When MoCp2Cl adsorbed on Mo(110) is calculated with rev-vdW-DF2 (remark: some starts fell apart, so it may be short-lived), the net Bader charge on the adsorbate is -2.60 e, the work function change on adsorption (one adsorbate per 1.75 nm²) is -0.89 eV and the highest harmonic wavenumber of the adsorbate is 3070 cm-1.

When CH<sub>2</sub>CNHCH/Ru(0001) is calculated with rev-vdW-DF2, the net Bader charge on the adsorbate is -0.62 e, the work function change on adsorption (one adsorbate per 1.02 nm²) is -0.85 eV and the highest harmonic wavenumber of the adsorbate is 3310 cm-1.

We ran r²SCAN+rVV10 on Ti(OEt)4 adsorbed on α-cristobalite SiO2(101) with 4.9 single silanols per nm² (not dissociated, surface concentration 0.61E14 cm-2) and found that its net Bader charge on the adsorbate is 0.06 e and its vacuum level shift on adsorption is -0.23 eV.